Simulation summary

We ran r2SCAN on Ca4InGa2 (R-3m) and found that its CIELAB lightness is 82, its CIELAB a* (+ red, − green) is 1, its b* coordinate in CIELAB colour space is 2 and its C* is 2. We ran r2SCAN on CaLaCuAu (F-43m) and found that its CIELAB lightness is 75, its CIELAB a* (+ red, − green) is 2, its b* coordinate in CIELAB colour space is 6 and its C* is 7. We ran r2SCAN on Cu8ZnIn3 (R3m) and found that its CIELAB lightness is 86, its CIELAB a* (+ red, − green) is 2, its b* coordinate in CIELAB colour space is 0.00 and its C* is 2. When half-Heusler YPtBi is calculated with r2SCAN+rVV10, the CIELAB lightness is 76, the CIELAB a* (+ red, − green) is 0.00, the b* coordinate in CIELAB colour space is -3 and the C* is 3. We ran r2SCAN on Hf4CN (I41md) and found that its CIELAB lightness is 71, its CIELAB a* (+ red, − green) is 1, its b* coordinate in CIELAB colour space is 6 and its C* is 6. We ran r2SCAN on PtAu5 (Cmmm) and found that its CIELAB lightness is 84, its CIELAB a* (+ red, − green) is 1, its b* coordinate in CIELAB colour space is 7 and its C* is 7. When Ca4Pd3Zn (Pmm2) is calculated with r2SCAN, the CIELAB lightness is 80, the CIELAB a* (+ red, − green) is -2, the b* coordinate in CIELAB colour space is 9 and the C* is 9. When Sc3MgPt4 (P4/mmm) is calculated with r2SCAN, the CIELAB lightness is 80, the CIELAB a* (+ red, − green) is 4, the b* coordinate in CIELAB colour space is 32 and the C* is 32. We ran r2SCAN on Zr2Ti2GaC3 (P63/mmc) and found that its CIELAB lightness is 74, its CIELAB a* (+ red, − green) is 2, its b* coordinate in CIELAB colour space is 4 and its C* is 4. We ran r2SCAN on Ag3ScSb3Se8 (R-3m) and found that its CIELAB lightness is 76, its CIELAB a* (+ red, − green) is 0.00, its b* coordinate in CIELAB colour space is -5 and its C* is 5. When Zr3Pd2ZnAl3 (P-62m) is calculated with r2SCAN, the CIELAB lightness is 79, the CIELAB a* (+ red, − green) is 2, the b* coordinate in CIELAB colour space is 0.00 and the C* is 2. When CaNi4In2 (I4/mcm) is calculated with r2SCAN, the CIELAB lightness is 77, the CIELAB a* (+ red, − green) is -1, the b* coordinate in CIELAB colour space is 8 and the C* is 8.